DFT results

When atomic Cl adsorbed on Si(111), with one OH on each top Si atom (0.87/nm² coverage) is calculated with RPBE-D3//r²SCAN+rVV10 (remark: not checked against measurements; a self-trapped state could be lower; the gap nearly closes, so it's sensitive to the cell and method; an idealized termination), the E_ads (negative for stable adsorption) is -2.23 eV and the adsorption energy using one-half the total energy of free Cl2 as the zero is -0.93 eV.

When a C atom (bonded to 3 H and N; C-N 1.49 Å; one of 8 alike) of intact adsorbed Ta(NMe2)5 on Si-terminated bare CoSi2(111) surface (outermost trilayer Si-Co-Si) (adsorption density 0.91 nm⁻²) is calculated with RPBE ΔSCF on r²SCAN+rVV10 geometries (remark: not checked against measurements; at best metastable, as a reacted form is lower), the ΔE_B(C 1s) relative to C bound to 3 H and N in PDMAT vapor, vacuum-referenced by adding the adsorbate-free surface's work function is -0.21 eV.